Computed values

Crystal & System & Theory & Remark & Hopping barrier to a neighbouring vacant Zr site [eV] \\
\hline
Be on Zr's site in amorphous Zr41Si11N48 & mean over sites & r²SCAN & not checked against measurements; a learned potential made the glass; other atoms move most in some hops; some hops don't start from their lowest state; sites were chosen for an easy hop of the host's atom & 0.89 \\